| crystal | symmetry | case | method | calculated band gap [eV] |
|---|---|---|---|---|
| CuAsSe | Pnma | (100) surface, 5.8 Å film | optB88-vdW | 0.00 |
| Ag4Sc5Zn | P4/mmm | (1 1 0)-oriented surface, 7.2 Å film | HSE06 | 0.00 |